DFT results

AlLa2Y [P4mm] by r2SCAN => intraband plasma frequency 2.95 eV, rms Fermi velocity ⟨v_F²⟩^(1/2) 3.85 ×10⁵ m/s, ρ·λ 24.7 ×10⁻¹⁶ Ω m², ωp,min 1.35 eV, plasma frequency along the direction where it is highest 3.49 eV, resistivity × MFP along the best axis 18.3 ×10⁻¹⁶ Ω m²
Pt6SnTe2 [I4mm] by r2SCAN => intraband plasma frequency 2.85 eV, rms Fermi velocity ⟨v_F²⟩^(1/2) 4.35 ×10⁵ m/s, ρ·λ 27.9 ×10⁻¹⁶ Ω m², ωp,min 1.19 eV, plasma frequency along the direction where it is highest 3.39 eV, resistivity × MFP along the best axis 20.0 ×10⁻¹⁶ Ω m²
CaGaZn [C2/m] by r2SCAN => intraband plasma frequency 4.29 eV, rms Fermi velocity ⟨v_F²⟩^(1/2) 6.19 ×10⁵ m/s, ρ·λ 17.9 ×10⁻¹⁶ Ω m², ωp,min 3.55 eV, plasma frequency along the direction where it is highest 4.75 eV, resistivity × MFP along the best axis 15.1 ×10⁻¹⁶ Ω m²
Ge4Ir3La2Zn [P-4m2] by r2SCAN => intraband plasma frequency 3.77 eV, rms Fermi velocity ⟨v_F²⟩^(1/2) 4.32 ×10⁵ m/s, ρ·λ 16.0 ×10⁻¹⁶ Ω m², ωp,min 1.90 eV, plasma frequency along the direction where it is highest 4.41 eV, resistivity × MFP along the best axis 12.0 ×10⁻¹⁶ Ω m²
BiTi [P63/mmc] by r2SCAN => intraband plasma frequency 1.50 eV, rms Fermi velocity ⟨v_F²⟩^(1/2) 1.72 ×10⁵ m/s, ρ·λ 41.5 ×10⁻¹⁶ Ω m², ωp,min 1.29 eV, plasma frequency along the direction where it is highest 1.85 eV, resistivity × MFP along the best axis 28.2 ×10⁻¹⁶ Ω m²
Ce2Ni3BeSi4 [P-4m2] by r2SCAN => intraband plasma frequency 2.82 eV, rms Fermi velocity ⟨v_F²⟩^(1/2) 3.02 ×10⁵ m/s, ρ·λ 19.5 ×10⁻¹⁶ Ω m², ωp,min 1.57 eV, plasma frequency along the direction where it is highest 3.27 eV, resistivity × MFP along the best axis 14.8 ×10⁻¹⁶ Ω m²
YPtZn3 [Cmcm] by r2SCAN => intraband plasma frequency 5.60 eV, rms Fermi velocity ⟨v_F²⟩^(1/2) 6.63 ×10⁵ m/s, ρ·λ 11.0 ×10⁻¹⁶ Ω m², ωp,min 5.16 eV, plasma frequency along the direction where it is highest 5.91 eV, resistivity × MFP along the best axis 9.88 ×10⁻¹⁶ Ω m²
AlBaSi [P63/mmc] by r2SCAN => intraband plasma frequency 3.31 eV, rms Fermi velocity ⟨v_F²⟩^(1/2) 5.03 ×10⁵ m/s, ρ·λ 23.1 ×10⁻¹⁶ Ω m², ωp,min 2.09 eV, plasma frequency along the direction where it is highest 3.77 eV, resistivity × MFP along the best axis 17.9 ×10⁻¹⁶ Ω m²
Ga2IrSc8 [C2/m] by r2SCAN => intraband plasma frequency 1.30 eV, rms Fermi velocity ⟨v_F²⟩^(1/2) 1.75 ×10⁵ m/s, ρ·λ 56.1 ×10⁻¹⁶ Ω m², ωp,min 0.90 eV, plasma frequency along the direction where it is highest 1.55 eV, resistivity × MFP along the best axis 40.5 ×10⁻¹⁶ Ω m²
PdSn3Y2 [Cm] by r2SCAN => intraband plasma frequency 3.02 eV, rms Fermi velocity ⟨v_F²⟩^(1/2) 3.76 ×10⁵ m/s, ρ·λ 21.5 ×10⁻¹⁶ Ω m², ωp,min 2.66 eV, plasma frequency along the direction where it is highest 3.31 eV, resistivity × MFP along the best axis 16.9 ×10⁻¹⁶ Ω m²
Al3CaPd [P21/m] by r2SCAN => intraband plasma frequency 4.81 eV, rms Fermi velocity ⟨v_F²⟩^(1/2) 6.26 ×10⁵ m/s, ρ·λ 14.6 ×10⁻¹⁶ Ω m², ωp,min 3.64 eV, plasma frequency along the direction where it is highest 5.96 eV, resistivity × MFP along the best axis 10.3 ×10⁻¹⁶ Ω m²
CoRh2Ir8 [C2/m] by r2SCAN => intraband plasma frequency 3.79 eV, rms Fermi velocity ⟨v_F²⟩^(1/2) 2.82 ×10⁵ m/s, ρ·λ 10.7 ×10⁻¹⁶ Ω m², ωp,min 3.60 eV, plasma frequency along the direction where it is highest 3.90 eV, resistivity × MFP along the best axis 9.98 ×10⁻¹⁶ Ω m²
In7Ir2Y [I4/mmm] by r2SCAN => intraband plasma frequency 4.95 eV, rms Fermi velocity ⟨v_F²⟩^(1/2) 6.71 ×10⁵ m/s, ρ·λ 14.3 ×10⁻¹⁶ Ω m², ωp,min 4.46 eV, plasma frequency along the direction where it is highest 5.17 eV, resistivity × MFP along the best axis 13.3 ×10⁻¹⁶ Ω m²
Ge3Pt4SbSr2 [P-4m2] by r2SCAN => intraband plasma frequency 4.53 eV, rms Fermi velocity ⟨v_F²⟩^(1/2) 6.16 ×10⁵ m/s, ρ·λ 15.6 ×10⁻¹⁶ Ω m², ωp,min 2.47 eV, plasma frequency along the direction where it is highest 5.26 eV, resistivity × MFP along the best axis 11.3 ×10⁻¹⁶ Ω m²
YMnAl11 [C2/m] by r2SCAN => intraband plasma frequency 4.03 eV, rms Fermi velocity ⟨v_F²⟩^(1/2) 5.08 ×10⁵ m/s, ρ·λ 16.9 ×10⁻¹⁶ Ω m², ωp,min 3.18 eV, plasma frequency along the direction where it is highest 4.44 eV, resistivity × MFP along the best axis 14.3 ×10⁻¹⁶ Ω m²
Ag2BaZn3 [P6/mmm] by r2SCAN => intraband plasma frequency 5.43 eV, rms Fermi velocity ⟨v_F²⟩^(1/2) 7.00 ×10⁵ m/s, ρ·λ 12.9 ×10⁻¹⁶ Ω m², ωp,min 4.67 eV, plasma frequency along the direction where it is highest 6.71 eV, resistivity × MFP along the best axis 9.19 ×10⁻¹⁶ Ω m²
Ag6LaZn2 [P4/mmm] by r2SCAN => intraband plasma frequency 4.77 eV, rms Fermi velocity ⟨v_F²⟩^(1/2) 6.28 ×10⁵ m/s, ρ·λ 14.7 ×10⁻¹⁶ Ω m², ωp,min 4.44 eV, plasma frequency along the direction where it is highest 4.93 eV, resistivity × MFP along the best axis 13.4 ×10⁻¹⁶ Ω m²
Mg2Sc3 [P4/mmm] by r2SCAN => intraband plasma frequency 2.46 eV, rms Fermi velocity ⟨v_F²⟩^(1/2) 2.41 ×10⁵ m/s, ρ·λ 22.6 ×10⁻¹⁶ Ω m², ωp,min 1.03 eV, plasma frequency along the direction where it is highest 2.92 eV, resistivity × MFP along the best axis 16.4 ×10⁻¹⁶ Ω m²
FeGe3Ir4Y2 [P-4m2] by r2SCAN => intraband plasma frequency 2.15 eV, rms Fermi velocity ⟨v_F²⟩^(1/2) 2.59 ×10⁵ m/s, ρ·λ 30.1 ×10⁻¹⁶ Ω m², ωp,min 1.65 eV, plasma frequency along the direction where it is highest 2.36 eV, resistivity × MFP along the best axis 25.5 ×10⁻¹⁶ Ω m²
AsMgMn [P4/nmm] by r2SCAN => intraband plasma frequency 1.55 eV, rms Fermi velocity ⟨v_F²⟩^(1/2) 1.81 ×10⁵ m/s, ρ·λ 42.9 ×10⁻¹⁶ Ω m², ωp,min 1.53 eV, plasma frequency along the direction where it is highest 1.57 eV, resistivity × MFP along the best axis 40.8 ×10⁻¹⁶ Ω m²
BaNi3S3 [P63/m] by r2SCAN => intraband plasma frequency 2.55 eV, rms Fermi velocity ⟨v_F²⟩^(1/2) 3.63 ×10⁵ m/s, ρ·λ 29.3 ×10⁻¹⁶ Ω m², ωp,min 0.43 eV, plasma frequency along the direction where it is highest 4.38 eV, resistivity × MFP along the best axis 9.94 ×10⁻¹⁶ Ω m²
Ag9Al2Mg [P4/mmm] by r2SCAN => intraband plasma frequency 7.57 eV, rms Fermi velocity ⟨v_F²⟩^(1/2) 11.4 ×10⁵ m/s, ρ·λ 10.2 ×10⁻¹⁶ Ω m², ωp,min 7.07 eV, plasma frequency along the direction where it is highest 7.81 eV, resistivity × MFP along the best axis 9.56 ×10⁻¹⁶ Ω m²
Ni7GeP2 [I4/mmm] by r2SCAN => intraband plasma frequency 4.14 eV, rms Fermi velocity ⟨v_F²⟩^(1/2) 3.77 ×10⁵ m/s, ρ·λ 12.1 ×10⁻¹⁶ Ω m², ωp,min 2.90 eV, plasma frequency along the direction where it is highest 4.63 eV, resistivity × MFP along the best axis 9.53 ×10⁻¹⁶ Ω m²
Ca3Sn4 [Immm] by r2SCAN => intraband plasma frequency 3.46 eV, rms Fermi velocity ⟨v_F²⟩^(1/2) 6.06 ×10⁵ m/s, ρ·λ 25.6 ×10⁻¹⁶ Ω m², ωp,min 3.03 eV, plasma frequency along the direction where it is highest 3.97 eV, resistivity × MFP along the best axis 19.4 ×10⁻¹⁶ Ω m²